{"compound": "Cu3FeGa4O9", "space_group": "P-6m2", "method": "r²SCAN+U", "energy gain of the lowest magnetic state found (collinear or noncollinear) over the trial's own order [meV per magnetic atom]": 24.8, "noncollinear stabilization energy with the crystal structure held fixed [meV per magnetic atom]": 31.0, "angle between the nearest non-collinear spins [deg]": 120, "noncollinear stabilization energy relative to the most stable collinear configuration [meV per magnetic atom]": 24.8, "noncoplanar stabilization energy relative to the most stable coplanar or collinear spin configuration [meV per magnetic atom]": 0.0, "stabilisation of the most favourable collinear or non-collinear magnetic structure with respect to FM [meV per magnetic atom]": 433}
{"compound": "SrBi5O9", "space_group": "P1", "method": "r²SCAN+rVV10", "energy gain of the lowest magnetic state found (collinear or noncollinear) over the trial's own order [meV per magnetic atom]": 0.0, "noncollinear stabilization energy with the crystal structure held fixed [meV per magnetic atom]": 0.0, "noncollinear stabilization energy relative to the most stable collinear configuration [meV per magnetic atom]": 0.0, "noncoplanar stabilization energy relative to the most stable coplanar or collinear spin configuration [meV per magnetic atom]": 0.0, "stabilisation of the most favourable collinear or non-collinear magnetic structure with respect to FM [meV per magnetic atom]": 1, "magnetization allowing for noncollinear spins [T]": 0.00}
{"compound": "Li2CuFeRh4O9", "space_group": "P-6m2", "method": "r²SCAN+U", "energy gain of the lowest magnetic state found (collinear or noncollinear) over the trial's own order [meV per magnetic atom]": 21.2, "noncollinear stabilization energy with the crystal structure held fixed [meV per magnetic atom]": 25.9, "angle between the nearest non-collinear spins [deg]": 120, "noncollinear stabilization energy relative to the most stable collinear configuration [meV per magnetic atom]": 21.2, "noncoplanar stabilization energy relative to the most stable coplanar or collinear spin configuration [meV per magnetic atom]": 0.0, "magnetization allowing for noncollinear spins [T]": 0.00}
{"compound": "Cu2FeSc2RhO7", "space_group": "R3m, no. 160", "method": "r²SCAN+U", "energy gain of the lowest magnetic state found (collinear or noncollinear) over the trial's own order [meV per magnetic atom]": 20.2, "noncollinear stabilization energy with the crystal structure held fixed [meV per magnetic atom]": 23.3, "angle between the nearest non-collinear spins [deg]": 120, "noncollinear stabilization energy relative to the most stable collinear configuration [meV per magnetic atom]": 20.2, "noncoplanar stabilization energy relative to the most stable coplanar or collinear spin configuration [meV per magnetic atom]": 0.0, "stabilisation of the most favourable collinear or non-collinear magnetic structure with respect to FM [meV per magnetic atom]": 280}
{"compound": "Na2FeI4", "space_group": "Amm2, no. 38", "method": "r²SCAN+U+rVV10", "energy gain of the lowest magnetic state found (collinear or noncollinear) over the trial's own order [meV per magnetic atom]": 0.9, "noncollinear stabilization energy with the crystal structure held fixed [meV per magnetic atom]": 0.0, "noncollinear stabilization energy relative to the most stable collinear configuration [meV per magnetic atom]": 0.0, "noncoplanar stabilization energy relative to the most stable coplanar or collinear spin configuration [meV per magnetic atom]": 0.0, "stabilisation of the most favourable collinear or non-collinear magnetic structure with respect to FM [meV per magnetic atom]": 15, "magnetization allowing for noncollinear spins [T]": 0.00}
{"compound": "Ba2Sr6Ti5Re3O24", "space_group": "C2/m, no. 12", "method": "r²SCAN+U", "energy gain of the lowest magnetic state found (collinear or noncollinear) over the trial's own order [meV per magnetic atom]": 18.3, "noncollinear stabilization energy with the crystal structure held fixed [meV per magnetic atom]": 17.6, "noncollinear stabilization energy relative to the most stable collinear configuration [meV per magnetic atom]": 18.3, "stabilisation of the most favourable collinear or non-collinear magnetic structure with respect to FM [meV per magnetic atom]": 167}
{"compound": "NbMoO4", "space_group": "Cmmm, no. 65", "method": "r²SCAN+U", "energy gain of the lowest magnetic state found (collinear or noncollinear) over the trial's own order [meV per magnetic atom]": 0.0, "noncollinear stabilization energy with the crystal structure held fixed [meV per magnetic atom]": 0.0, "noncollinear stabilization energy relative to the most stable collinear configuration [meV per magnetic atom]": 0.0, "noncoplanar stabilization energy relative to the most stable coplanar or collinear spin configuration [meV per magnetic atom]": 0.0, "stabilisation of the most favourable collinear or non-collinear magnetic structure with respect to FM [meV per magnetic atom]": 69, "magnetization allowing for noncollinear spins [T]": 0.00}
{"compound": "Na3Li2Fe3Zr2Ti2O15", "space_group": "P321, no. 150", "method": "r²SCAN", "energy gain of the lowest magnetic state found (collinear or noncollinear) over the trial's own order [meV per magnetic atom]": 15.9, "noncollinear stabilization energy with the crystal structure held fixed [meV per magnetic atom]": 25.6, "angle between the nearest non-collinear spins [deg]": 120, "noncollinear stabilization energy relative to the most stable collinear configuration [meV per magnetic atom]": 15.7, "noncoplanar stabilization energy relative to the most stable coplanar or collinear spin configuration [meV per magnetic atom]": 0.0, "stabilisation of the most favourable collinear or non-collinear magnetic structure with respect to FM [meV per magnetic atom]": 363}
{"compound": "Cu3FeSc3RhO9", "space_group": "P3m1, no. 156", "method": "r²SCAN+U", "energy gain of the lowest magnetic state found (collinear or noncollinear) over the trial's own order [meV per magnetic atom]": 20.4, "noncollinear stabilization energy with the crystal structure held fixed [meV per magnetic atom]": 23.5, "angle between the nearest non-collinear spins [deg]": 120, "noncollinear stabilization energy relative to the most stable collinear configuration [meV per magnetic atom]": 20.4, "noncoplanar stabilization energy relative to the most stable coplanar or collinear spin configuration [meV per magnetic atom]": 0.0, "stabilisation of the most favourable collinear or non-collinear magnetic structure with respect to FM [meV per magnetic atom]": 284}
{"compound": "FeRhO3", "space_group": "P63/mmc, no. 194", "method": "r²SCAN+U", "energy gain of the lowest magnetic state found (collinear or noncollinear) over the trial's own order [meV per magnetic atom]": 18.0, "noncollinear stabilization energy with the crystal structure held fixed [meV per magnetic atom]": 22.5, "angle between the nearest non-collinear spins [deg]": 120, "noncollinear stabilization energy relative to the most stable collinear configuration [meV per magnetic atom]": 18.0, "noncoplanar stabilization energy relative to the most stable coplanar or collinear spin configuration [meV per magnetic atom]": 0.0, "stabilisation of the most favourable collinear or non-collinear magnetic structure with respect to FM [meV per magnetic atom]": 282}
{"compound": "K4Sr4PtTi3Ru4O24", "space_group": "P-43m, no. 215", "method": "r²SCAN", "energy gain of the lowest magnetic state found (collinear or noncollinear) over the trial's own order [meV per magnetic atom]": 0.0, "noncollinear stabilization energy with the crystal structure held fixed [meV per magnetic atom]": 0.0, "noncollinear stabilization energy relative to the most stable collinear configuration [meV per magnetic atom]": 0.0, "noncoplanar stabilization energy relative to the most stable coplanar or collinear spin configuration [meV per magnetic atom]": 0.0, "stabilisation of the most favourable collinear or non-collinear magnetic structure with respect to FM [meV per magnetic atom]": 102, "magnetization allowing for noncollinear spins [T]": 0.15}
{"compound": "Na3FeSc2Ir2O9", "space_group": "P-6m2, no. 187", "method": "r²SCAN", "energy gain of the lowest magnetic state found (collinear or noncollinear) over the trial's own order [meV per magnetic atom]": 17.2, "noncollinear stabilization energy with the crystal structure held fixed [meV per magnetic atom]": 26.4, "angle between the nearest non-collinear spins [deg]": 120, "noncollinear stabilization energy relative to the most stable collinear configuration [meV per magnetic atom]": 17.2, "noncoplanar stabilization energy relative to the most stable coplanar or collinear spin configuration [meV per magnetic atom]": 0.0, "stabilisation of the most favourable collinear or non-collinear magnetic structure with respect to FM [meV per magnetic atom]": 346}
{"compound": "Cu2MgO4", "space_group": "Fd-3m, no. 227", "method": "r²SCAN+U", "energy gain of the lowest magnetic state found (collinear or noncollinear) over the trial's own order [meV per magnetic atom]": 0.0, "noncollinear stabilization energy with the crystal structure held fixed [meV per magnetic atom]": 0.0, "noncollinear stabilization energy relative to the most stable collinear configuration [meV per magnetic atom]": 0.0, "noncoplanar stabilization energy relative to the most stable coplanar or collinear spin configuration [meV per magnetic atom]": 0.0, "stabilisation of the most favourable collinear or non-collinear magnetic structure with respect to FM [meV per magnetic atom]": 0.0, "magnetization allowing for noncollinear spins [T]": 0.65}
{"compound": "FeGaN2", "space_group": "P3m1", "method": "r²SCAN", "energy gain of the lowest magnetic state found (collinear or noncollinear) over the trial's own order [meV per magnetic atom]": 37.4, "noncollinear stabilization energy with the crystal structure held fixed [meV per magnetic atom]": 53.2, "angle between the nearest non-collinear spins [deg]": 120, "noncollinear stabilization energy relative to the most stable collinear configuration [meV per magnetic atom]": 37.4, "noncoplanar stabilization energy relative to the most stable coplanar or collinear spin configuration [meV per magnetic atom]": 0.0, "stabilisation of the most favourable collinear or non-collinear magnetic structure with respect to FM [meV per magnetic atom]": 580}
{"compound": "MgCoFe2Mo2O8", "space_group": "C2/m, no. 12", "method": "r²SCAN+U", "energy gain of the lowest magnetic state found (collinear or noncollinear) over the trial's own order [meV per magnetic atom]": 9.8, "noncollinear stabilization energy with the crystal structure held fixed [meV per magnetic atom]": 3.3, "noncollinear stabilization energy relative to the most stable collinear configuration [meV per magnetic atom]": 9.8, "noncoplanar stabilization energy relative to the most stable coplanar or collinear spin configuration [meV per magnetic atom]": 0.0, "stabilisation of the most favourable collinear or non-collinear magnetic structure with respect to FM [meV per magnetic atom]": 227}
{"compound": "α-Cu3V2O8", "space_group": "P-1", "method": "r²SCAN+U", "energy gain of the lowest magnetic state found (collinear or noncollinear) over the trial's own order [meV per magnetic atom]": 0.0, "noncollinear stabilization energy with the crystal structure held fixed [meV per magnetic atom]": 0.0, "noncollinear stabilization energy relative to the most stable collinear configuration [meV per magnetic atom]": 0.0, "noncoplanar stabilization energy relative to the most stable coplanar or collinear spin configuration [meV per magnetic atom]": 0.0, "stabilisation of the most favourable collinear or non-collinear magnetic structure with respect to FM [meV per magnetic atom]": 5, "magnetization allowing for noncollinear spins [T]": 0.00}
{"compound": "Cu3MnRh4O9", "space_group": "P-6m2, no. 187", "method": "r²SCAN+U", "energy gain of the lowest magnetic state found (collinear or noncollinear) over the trial's own order [meV per magnetic atom]": 30.4, "noncollinear stabilization energy with the crystal structure held fixed [meV per magnetic atom]": 21.9, "angle between the nearest non-collinear spins [deg]": 120, "noncollinear stabilization energy relative to the most stable collinear configuration [meV per magnetic atom]": 20.9, "noncoplanar stabilization energy relative to the most stable coplanar or collinear spin configuration [meV per magnetic atom]": 0.0, "magnetization allowing for noncollinear spins [T]": 0.00}
{"compound": "TiV2O4", "space_group": "Imma, no. 74", "method": "r²SCAN+U", "energy gain of the lowest magnetic state found (collinear or noncollinear) over the trial's own order [meV per magnetic atom]": 0.0, "noncollinear stabilization energy with the crystal structure held fixed [meV per magnetic atom]": 3.4, "noncollinear stabilization energy relative to the most stable collinear configuration [meV per magnetic atom]": 0.0, "noncoplanar stabilization energy relative to the most stable coplanar or collinear spin configuration [meV per magnetic atom]": 0.0, "stabilisation of the most favourable collinear or non-collinear magnetic structure with respect to FM [meV per magnetic atom]": 179, "magnetization allowing for noncollinear spins [T]": 0.00}
{"compound": "CaCu3SnTc3O12", "space_group": "P21/m, no. 11", "method": "r²SCAN+U", "energy gain of the lowest magnetic state found (collinear or noncollinear) over the trial's own order [meV per magnetic atom]": 10.8, "noncollinear stabilization energy with the crystal structure held fixed [meV per magnetic atom]": 11.2, "angle between the nearest non-collinear spins [deg]": 104, "noncollinear stabilization energy relative to the most stable collinear configuration [meV per magnetic atom]": 10.8, "noncoplanar stabilization energy relative to the most stable coplanar or collinear spin configuration [meV per magnetic atom]": 0.0, "stabilisation of the most favourable collinear or non-collinear magnetic structure with respect to FM [meV per magnetic atom]": 170}
{"compound": "Mg10MnBi6Te2", "space_group": "Pm, no. 6", "method": "r²SCAN+rVV10", "energy gain of the lowest magnetic state found (collinear or noncollinear) over the trial's own order [meV per magnetic atom]": 0.0, "noncollinear stabilization energy with the crystal structure held fixed [meV per magnetic atom]": 0.0, "noncollinear stabilization energy relative to the most stable collinear configuration [meV per magnetic atom]": 0.0, "noncoplanar stabilization energy relative to the most stable coplanar or collinear spin configuration [meV per magnetic atom]": 0.0, "stabilisation of the most favourable collinear or non-collinear magnetic structure with respect to FM [meV per magnetic atom]": 123, "magnetization allowing for noncollinear spins [T]": 0.00}
{"compound": "Mo2TcO8", "space_group": "C2/m", "method": "r²SCAN+U", "energy gain of the lowest magnetic state found (collinear or noncollinear) over the trial's own order [meV per magnetic atom]": 0.0, "noncollinear stabilization energy with the crystal structure held fixed [meV per magnetic atom]": 0.0, "noncollinear stabilization energy relative to the most stable collinear configuration [meV per magnetic atom]": 0.0, "noncoplanar stabilization energy relative to the most stable coplanar or collinear spin configuration [meV per magnetic atom]": 0.0, "stabilisation of the most favourable collinear or non-collinear magnetic structure with respect to FM [meV per magnetic atom]": 96, "magnetization allowing for noncollinear spins [T]": 0.00}
{"compound": "monoclinic wolframite-type CuWO4", "space_group": "P2/c", "method": "r²SCAN+U", "energy gain of the lowest magnetic state found (collinear or noncollinear) over the trial's own order [meV per magnetic atom]": 0.0, "noncollinear stabilization energy with the crystal structure held fixed [meV per magnetic atom]": 0.0, "noncollinear stabilization energy relative to the most stable collinear configuration [meV per magnetic atom]": 0.0, "noncoplanar stabilization energy relative to the most stable coplanar or collinear spin configuration [meV per magnetic atom]": 0.0, "stabilisation of the most favourable collinear or non-collinear magnetic structure with respect to FM [meV per magnetic atom]": 9, "magnetization allowing for noncollinear spins [T]": 0.00}
{"compound": "La2Cu3O6", "space_group": "Cmm2, no. 35", "method": "r²SCAN+U+rVV10", "energy gain of the lowest magnetic state found (collinear or noncollinear) over the trial's own order [meV per magnetic atom]": 0.0, "noncollinear stabilization energy with the crystal structure held fixed [meV per magnetic atom]": 0.0, "noncollinear stabilization energy relative to the most stable collinear configuration [meV per magnetic atom]": 0.0, "noncoplanar stabilization energy relative to the most stable coplanar or collinear spin configuration [meV per magnetic atom]": 0.0, "stabilisation of the most favourable collinear or non-collinear magnetic structure with respect to FM [meV per magnetic atom]": 4, "magnetization allowing for noncollinear spins [T]": 0.00}
{"compound": "LiCuMnSe2", "space_group": "P3m1", "method": "r²SCAN", "energy gain of the lowest magnetic state found (collinear or noncollinear) over the trial's own order [meV per magnetic atom]": 12.2, "noncollinear stabilization energy with the crystal structure held fixed [meV per magnetic atom]": 13.2, "angle between the nearest non-collinear spins [deg]": 120, "noncollinear stabilization energy relative to the most stable collinear configuration [meV per magnetic atom]": 12.2, "noncoplanar stabilization energy relative to the most stable coplanar or collinear spin configuration [meV per magnetic atom]": 0.0, "stabilisation of the most favourable collinear or non-collinear magnetic structure with respect to FM [meV per magnetic atom]": 119}